Simulation summary

1. am-Ga2O3, O atom (bonded to 3 Ga; 3.67 Å from the defect) at interstitial H (charge -1; as H on metal; nearest metals Ga at 1.7 Å, Ga at 1.8 Å, Ga at 2.6 Å, Ga at 2.9 Å and Ga at 3.2 Å): LAK on r²SCAN geometries (remark: such values missed their lab check; a learned potential made the glass; usually not the lowest form at this charge) NQCC C_Q for ¹⁷O 4.87 MHz
2. amorphous mixed oxide of indium, gallium and zinc in the atomic proportions 2:3:1, O atom (bonded to 2 Ga and 1 Zn; 2.85 Å from the defect) at an O vacancy holding two H (charge +2; as one H on metal and a hydroxyl; the missing O was bonded to 1 In and 2 Ga; nearest metals Ga at 1.9 Å, In at 1.9 Å, Ga at 3.1 Å, Ga at 3.2 Å and Ga at 3.6 Å): HSE06 on r²SCAN geometries (remark: such values missed their lab check; a learned potential made the glass; includes a lasting rearrangement of the glass) NQCC C_Q for ¹⁷O 5.35 MHz
3. amorphous In-Zn-O with In:Zn = 1:5, O atom (bonded to 4 Zn; 3.00 Å from the defect) at interstitial H (charge -1; as H on metal; nearest metals Zn at 1.7 Å, Zn at 1.7 Å, Zn at 2.9 Å, Zn at 3.1 Å and Zn at 3.2 Å): HSE06 on r²SCAN geometries (remark: such values missed their lab check; a learned potential made the glass; usually not the lowest form at this charge) NQCC C_Q for ¹⁷O 2.78 MHz
4. amorphous Ga-Zn-O with Ga:Zn = 1:2, O atom (bonded to 1 Ga and 3 Zn at 1.90 to 2.10 Å), sample 6, generated by quenching, no defect introduced: LAK on r²SCAN geometries (remark: such values missed their lab check; a learned potential made the glass) NQCC C_Q for ¹⁷O -2.82 MHz